* Au3Zn (R2), crystal structure from r²SCAN, lattice constants ordered c < b < a: HSE06 + Boltzmann transport with a constant mean free path (remark: the same calculation in r2SCAN missed its lab check) ordinary weak-field Hall coefficient at 295 K (negative if electron-like) (field along a) 1.09 ×10⁻¹⁰ m³/C, ordinary weak-field Hall coefficient at 295 K (negative if electron-like) (field along b) 5.75 ×10⁻¹⁰ m³/C, ordinary weak-field Hall coefficient at 295 K (negative if electron-like) (field along c) 7.45 ×10⁻¹⁰ m³/C, ordinary weak-field Hall coefficient at 295 K (negative if electron-like) (averaged over directions) 4.76 ×10⁻¹⁰ m³/C